Simulation summary

According to VASP (PBEsol with hybrid band edges), Li-doped (10^17 cm⁻³) ZnTe alloyed with 20% CdTe and grown at 750 °C with an anion share of 0.65 (remark: in holes, at the solubility limit) has a log10 of the doping limit in cm⁻³ of 17.49.
According to HSE (33% exact exchange) defect energies in mass action, GaSb grown in a hydrogen ambient (10^−3 bar, 700 °C, anion share 0.6) with Zn at a doping level of 10^20.56 cm⁻³ and given a post-growth anneal at 350 °C (remark: in holes, at the solubility limit) has a log10 of the doping limit in cm⁻³ of 20.54.